First-principles data

formula	space group	case	experimental value	functional	remark	result
Cs12CrIr3F28	Immm	(110) surface	-	r²SCAN	perhaps lowered by a distortion	surface energy per unit area 0.25 J m-2
Li3Sb	Fm-3m	-	-	r²SCAN	-	shear modulus 28 GPa; modulus of elasticity in tension 66 GPa
SrPtGe3	I4mm	-	band gap = 0 eV (BaNiSn3 type, a metal, no gap)	r²SCAN	-	computed energy gap 0.00 eV
Ir₃O₈Rb₂	C2/m	-	-	r²SCAN	-	E_f -1.11 eV per atom